Computed values

* Cr₆SnSi in P-3, trigonal: TPSS (remark: doubtful: it includes the strain energy of another functional's geometry) relative energy E_rel (reference: Pm-3 ordering) -14.18 meV atom⁻¹